First-principles data

compound, system, functional, remark, result
the gas-phase dissociation FeCl2(CO)2⁻ → FeCl2(CO)⁻ + CO, -, ωB97M-V//ωB97X-D3(BJ), not checked against measurements, energy change on dissociation at 0 K 0.59 eV
clean (111) facet of Cu, "reaction HexSH → C6H13S* + H* (by S-H scission; HexSH = hexanethiol), 0.88 nm² periodic slab, gas held at 10 Pa", transition-state theory on optB88-vdW//r²SCAN+rVV10, r2SCAN+rVV10 missed its lab check on sticking probabilities, log10 of the backward rate constant (s⁻¹) at 250 °C 4.6; log10 of the fraction of impinging molecules that react at 250 °C 0.0
MoCl4 + Al → MoCl3 + AlCl reaction with all species adsorbed on Mo(110), -, optB88-vdW//rev-vdW-DF2, this method puts whole depositions too far uphill, "reaction energy relative to isolated adsorbed species, without coadsorbate interactions 0.54 eV"
"indium gallium oxide (amorphous, 1 In per 1 Ga)", "O atom (bonded to 3 In; to 4 In without the defect; 2.69 Å from the defect) at an O vacancy holding one H (charge -1; as H on metal; the missing O was bonded to 3 In; nearest metals In at 1.6 Å, In at 2.1 Å, Ga at 3.1 Å, In at 3.5 Å and In at 3.6 Å)", LAK on r²SCAN geometries, "such values missed their lab check; a learned potential made the glass; it may ionize in a larger cell; metals trap two of the electrons, and in HSE06 such forms are almost never as stable as charge +1", ¹⁷O quadrupole coupling C_Q (eQV_zz/h) 4.25 MHz